Crystal  Functional  Remark  Amorphous limit of thermal conductivity (Cahill–Pohl) at 300 K [W/m·K]  Cahill–Pohl κ_min in the high-temperature limit [W/m·K]  Longitudinal speed of sound [km/s]  S-wave velocity [km/s]
In₂O₃-MgO glass (molar ratio 68.1:31.9)  r2SCAN+rVV10  a learned potential made the glass  0.91  1.0  5.03  2.55
amorphous B78H12Si10 at 2.146 g/cm³  r2SCAN+rVV10  a learned potential made the glass  1.8  3.0  10.5  6.39